Formula; Space group; Functional; Volume [Å³/atom]
ZrHfTa3Co; I4/mmm; r²SCAN; 18.0